Computed values

DFT (PBEsol) gives Ru_Co (11-fold site) in rhombohedral Co3Ga4 [R-3m] (1 in 12) a density of states within about 0.4 eV of the Fermi level of 0.710 states/eV per atom.

vdW-DF2 predicts that Sn_Ge in cubic Cr3Ge [Pm-3n] (1 in 8) has a density of states within about 0.4 eV of the Fermi level of 0.798 states/eV per atom.